Computed values

strained cells' levels (r2SCAN, without spin-orbit coupling) gives Al2TeSe2 (I41md) a holes' deformation potential of 0.7 eV.

strained cells' levels (r2SCAN, without spin-orbit coupling) predicts that Y2Se3 (Fddd) has a holes' deformation potential of 1.2 eV.

strained cells' levels (r2SCAN, without spin-orbit coupling) gives Bi4Ga2S9 (P-3c1, no. 165) a holes' deformation potential of 1.9 eV.

strained cells' levels (r2SCAN, without spin-orbit coupling) predicts that CuMg2InS4 (I-42m) has a holes' deformation potential of 1.3 eV.